{"compound": "short-circuited Ru(0001)/Hf0.5Zr0.5O2(111)/Ru(0001) capacitor with a polar Pca2_1 film", "system": "6 cation planes thick, ordered alloy, hcp Ru strained to fit the film, abrupt single-domain model, polarization counted from cubic fluorite, with Mg in place of all the outermost cations and 1 O removed for each outermost cation at its top interface, polarized toward the top interface", "method": "r²SCAN+rVV10", "remark": "not checked against measurements", "zero-field Pz of the mid-film structure (cubic fluorite reference) [μC/cm²]": 34.4, "electric displacement field at the center of the film [μC/cm²]": 36.1, "εzz at the film center (relative to bulk at the same in-plane lattice) [%]": 0.6, "avg. out-of-plane polar cation–anion offset (bulk) [Å]": 0.17}
{"compound": "CoCl2(10-14) surface with one added formula unit of CoCl2", "system": "reaction Co* + Cl* + H2(g) → CoH* + HCl(g) at the added Co atom (originally bonded to 4 Cl), 1.49 nm² surface cell", "method": "r²SCAN+rVV10", "remark": "not checked against measurements", "reaction energy of the ligand uptake step [eV]": 1.18}
{"compound": "GaH2(C2H5) + AlH3 → GaH3 + AlH2(C2H5) (gas-phase ligand exchange)", "method": "PW6B95-D3(BJ)//ωB97X-D3(BJ)", "remark": "not checked against measurements", "ΔrH(298 K) [kJ/mol]": -8.0}
{"compound": "Ge(001)-(2×1)-Cl surface", "system": "reaction P(SiH3)3(g) + Cl* → P(SiH3)2* + SiH3Cl(g) (exchange with a surface group; the two bonds swap partners) at a surface Sn atom next to Ge, 2.56 nm² surface cell", "method": "transition-state theory on r²SCAN+rVV10", "remark": "not checked against measurements", "log10 of the reaction rate per free site in s⁻¹ from the gas at 1 Torr and 300 °C": -3.5, "log10 of the reaction rate per free site in s⁻¹ from the gas at 1 Torr and 400 °C": -3.1, "log10 of the reaction rate per free site in s⁻¹ from the gas at 1 Torr and 500 °C": -2.8, "lg(k/s⁻¹), adsorbed state → TS, at 300 °C": 5.8, "lg(k/s⁻¹), adsorbed state → TS, at 400 °C": 6.7, "lg(k/s⁻¹), adsorbed state → TS, at 500 °C": 7.5}
{"compound": "polar orthorhombic (Pca21) Hf0.5Zr0.5O2 with Ba on 3.12% of the cation sites and compensating vacancies on 1.56% of the O sites", "system": "(111) film, 0% biaxial strain, Zr16Hf15BaO63 SQS cell, homogeneous polarization switching with polar and spacer layers interchanged", "method": "r²SCAN+rVV10", "volume per cation at the transition state [Å3]": 33.98, "calculated band gap (at the transition state) [eV]": 4.35}
{"compound": "W", "space_group": "Im-3m", "system": "ordered substitutional alloy with Te occupying 1/16 of the W sites, uncharged W15Te ordered cell, symmetry Pm-3m, pulled along [100] under uniaxial stress", "method": "r2SCAN meta-GGA", "transverse strain perpendicular to the loading direction and to [010] at 15% tensile strain [%]": -4.8, "transverse strain perpendicular to the loading direction and to [010] at 16.2% tensile strain [%]": -5.2, "transverse strain perpendicular to the loading direction and to [010] at 17.5% tensile strain [%]": -5.7}
{"compound": "PH3 adsorbed on bare amorphous Al2O3", "system": "coverage 0.90 per nm², intact", "method": "r²SCAN+rVV10", "remark": "not checked against measurements; one small patch, and a learned potential made the glass", "energy of adsorption, negative when adsorption is favorable [eV]": -0.85}
{"compound": "a-As2Se3", "system": "reaction As-Se + HF → As-F + H-Se of one molecule with one As-Se bond, a single typical 2.4 Å bond between the attacked As (bound to 3 Se) and the leaving Se (bound to 2 As, bond angle 106°)", "method": "r²SCAN+rVV10", "remark": "a learned potential made the glass; the highest of 2 saddles; a higher saddle may lie on the way", "ZPE correction to the barrier measured from the separated reactants (free gas and empty glass) [eV]": -0.02}
{"compound": "hydroxylated (010) surface of β-Ga2O3 with terminal and bridging OH densities of 5.8 and 5.8 nm⁻², respectively", "system": "reaction O-H* + O-ZnEt* → (O)2Zn* + C2H6 (later ligand exchange; following O-H* + ZnEt2 → O-ZnEt* + C2H6; the grafted Zn is bonded to one O and two OH of the surface), 1.37 nm² surface cell", "method": "RPBE//r²SCAN+rVV10", "remark": "not checked against measurements", "overall reaction energy, products separated [eV]": -0.50, "ΔEr to the adsorbed product state, prior to desorption [eV]": -0.24, "E_des (product) [eV]": -0.25}
{"compound": "bixbyite-structure In2O3(111) surface hydroxylated with 3.4 bridge-bonded OH per nm²", "system": "reaction O-H* + AlCl3 → O-AlCl2* + HCl (first ligand exchange), 1.78 nm² surface cell", "method": "transition-state theory on HSE06-D3(BJ)//r²SCAN+rVV10", "remark": "r2SCAN+rVV10 missed its lab check on barriers; the products lie above the transition state; the saddle may be that of another motion", "lg(k/s⁻¹), adsorbed state → TS, at 100 °C": -0.7, "lg(k/s⁻¹), adsorbed state → TS, at 200 °C": 2.2, "lg(k/s⁻¹), adsorbed state → TS, at 300 °C": 4.1, "lg(k/s⁻¹), adsorbed state → TS, at 400 °C": 5.4}
{"compound": "sulfur-vacancy–hydrogen complex near the interface of amorphous-SiO2-capped monolayer MoS2", "system": "distance to interface 1 = 1.5 Å, in 1L-MoS2", "method": "HSE06+D3(BJ)", "remark": "one site in one model; a broken-symmetry spin state; not checked against measurements", "binding energy (positive if bound) relative to interstitial H 0.4 Å into the monolayer MoS2 (Fermi level at the CBM of monolayer MoS2) [eV]": 1.8}
{"compound": "freestanding (111)-oriented nonpolar Pbcn Hf0.5Zr0.5O2 thin film with a thickness of 5 cation layers", "system": "orientation given in the axes of a 4.9 × 5.7 × 5.2 Å cell, Hf planes alternating with Zr planes, 1 HF per surface, in-plane cell area 48 Å²", "method": "r²SCAN on r²SCAN+rVV10 geometries", "remark": "not checked against measurements; the bare film is only metastable; it may have no barrier to the lower form; only metastable", "mean HF uptake energy per molecule, relative to the adsorbate-free film (negative if downhill) [eV]": -2.512}
{"compound": "amorphous HfO2 capacitor with Ti3AlC(001) electrodes", "system": "Al atom (bonded to 1 H at 1.78 Å, 1 O at 1.97 Å and 4 Ti at 2.74 to 2.88 Å; bonded to the added H; in the electrode's outer plane) at interstitial H (0.9 Å outside the electrode's outer plane) in a stack", "method": "PBEsol ΔSCF on r²SCAN geometries", "remark": "atoms' shifts narrowly missed their lab check; one small model of the interface; the stack's own moments are left out; the frozen core made Al's shifts 12% off in test molecules", "Al 2p CLS vs. the same atom with the defect absent [eV]": 0.11, "initial-state contribution to the Al 2p core-level shift relative to the same atom without the defect [eV]": -0.02, "final-state (screening) contribution to the Al 2p binding energy shift relative to the same atom in the defect-free structure [eV]": 0.13}
{"compound": "reaction of WHF5 with H2 to form WH2F4 and HF in the gas phase", "method": "ωB97M-V//ωB97X-D3(BJ)", "remark": "this method missed its lab check on transition metals' reaction enthalpies", "ΔrH(298 K) [kJ/mol]": 76.9, "Gibbs free energy change for the reaction at 100 °C and 1 bar [kJ/mol]": 71.5, "Gibbs free energy change for the reaction at 200 °C and 1 bar [kJ/mol]": 70.1, "Gibbs free energy change for the reaction at 300 °C and 1 bar [kJ/mol]": 68.8, "Gibbs free energy change for the reaction at 400 °C and 1 bar [kJ/mol]": 67.7}
{"compound": "pristine rutile SnO2(110)", "system": "etch step *SnBr + HBr(g) → *SnBr-Br + H (on 1 O) (HBr splitting its H-Br bond; once the site has reacted with 1 HBr), 1.29 nm² surface cell", "method": "r²SCAN+rVV10", "remark": "sensitive to the slab's thickness", "energy of the highest occupied state of the initial slab, referenced to vacuum [eV]": -7.74, "lowest unoccupied level of the slab relative to the vacuum level before reaction [eV]": -6.35}
{"compound": "reaction AlH2* + CuCl* → AlH2Cl* + Cu* on Al/Cu-terminated η2-CuAl(001) (axes b < c < a)", "method": "optB88-vdW//rev-vdW-DF2", "remark": "the same calculation in rev-vdW-DF2 missed its lab check; the saddle is only one stage's, and another may be higher; DFT didn't follow the whole path", "ETS − EIS, with the reactants adsorbed separately as the initial state [eV]": 0.40}
{"compound": "outward diffusion of B at the ferromagnetic Ni(111) surface", "system": "2.1 B atoms/nm², from its most stable site up to 2.15 Å deep to that on the surface", "method": "rev-vdW-DF2 + harmonic transition-state theory", "remark": "not checked against measurements", "log₁₀ rate constant (s⁻¹) at 200 °C": -2.3, "log₁₀ rate constant (s⁻¹) at 300 °C": 0.4, "log₁₀ rate constant (s⁻¹) at 400 °C": 2.3}
{"compound": "the reaction TiCpCl3* + SiH3* → TiCpCl2* + SiH3Cl* on Si/Ti-terminated Ti5Si3(0001)", "method": "harmonic transition-state theory on RPBE//rev-vdW-DF2", "remark": "the program warned about an electronic state", "200 °C forward rate constant per site at unit coverages, log10(k/s⁻¹)": -12.5, "300 °C forward rate constant per site at unit coverages, log10(k/s⁻¹)": -8.1, "400 °C forward rate constant per site at unit coverages, log10(k/s⁻¹)": -5.0}
{"compound": "CF adsorbed on Ru(0001) precovered with 9.8 O per nm²", "system": "1.02 nm² cell", "method": "rev-vdW-DF2", "remark": "this method missed its lab check on clean surfaces", "formation energy E_f with respect to gaseous CH4, HF and H2 [eV]": 1.73, "adsorption energy penalty vs. the clean surface (positive = weaker binding) [eV]": 0.69}
{"compound": "bare, unpassivated (100) MgO", "system": "Si atom (bonded to H and 3 Cl, and to O of the surface) of intact adsorbed SiHCl3, adsorption density 0.71 nm⁻²", "method": "r²SCAN on r²SCAN+rVV10 geometries", "remark": "a bond of the surface opens", "Bader charge on Si in the ground state [e]": 2.85, "Bader atomic charge q(Si) in the core-hole final state, hole charge counted [e]": 2.24, "change in adsorbate Bader electron population from the ground state to the core-hole state (overestimates electron transfer)": 0.29}
{"compound": "(100) surface of β-ZrF4 with one ZrF4 unit added", "system": "reaction Zr* + 4 F* + CF3COOH(g) → ZrF3(CF3COO)(g) + HF(g) at the added Zr atom (originally bonded to 6 F), 1.54 nm² surface cell", "method": "ωB97M-V//r²SCAN+rVV10", "remark": "r2SCAN+rVV10 missed its lab check on which materials etch", "overall ΔE per removed atom [eV]": 2.30}
{"compound": "reaction Ir(MeCp)(cod)* + O* → Ir(MeCp)* + cyclo[CH(O)CH2CH2CHCHCH2CH2CH]* on Ir(100)", "system": "cod: 1,5-cyclooctadiene", "method": "RPBE//rev-vdW-DF2", "remark": "the path may rise further; only an estimate, as no saddle converged; further bonds break past the saddle", "ETS − EIS, with the reactants adsorbed separately as the initial state [eV]": 2.02}
{"compound": "bare Pt(111)", "system": "Mo atom (bonded to 6 C) of intact adsorbed Mo(CO)6, coverage 0.94 per nm²", "method": "r²SCAN on r²SCAN+rVV10 geometries", "remark": "at best metastable, as a reacted form is lower", "Bader charge on Mo in the ground state [e]": 1.34, "Bader atomic charge q(Mo) in the core-hole final state, hole charge counted [e]": 1.00, "change in adsorbate Bader electron population from the ground state to the core-hole state (overestimates electron transfer)": 0.97}
{"compound": "amorphous multicomponent oxide with In, Ga and Zn cations in a mole ratio of 1:4:1", "system": "Ga atom (with a share of the trapped electrons; neighbours O at 1.89, 1.95 and 1.95 Å; nearest metal Ga at 2.59 Å; 1.56 Å from the defect) at an O vacancy (charge 0; the missing O was bonded to 2 Ga and 1 Zn; nearest metals Ga at 1.5 Å, Ga at 1.6 Å, Zn at 2.2 Å, Zn at 3.6 Å and Zn at 3.6 Å)", "method": "r2SCAN meta-GGA", "remark": "not checked against measurements; a learned potential made the glass; with the core hole its sign may differ", "initial-state contribution to the Ga 1s binding energy shift from the average over Ga atoms in the defect-free film [eV]": 0.42, "initial-state ΔBE(Ga 1s) vs. the same atom without the defect [eV]": 0.30}